First-principles data

Ga3Ni2Sr (No. 191) was studied in r2SCAN, where its density of states within about 0.2 eV of the Fermi energy equals 0.681 states/eV per atom, its direction-averaged ωp equals 5.222 eV, its in-plane Drude plasma frequency equals 4.868 eV, its c-axis Drude plasma frequency equals 5.865 eV, its ρ × λ (directional average) equals 10.03 10⁻¹⁶ Ω m² and its basal-plane ρλ equals 10.67 10⁻¹⁶ Ω m².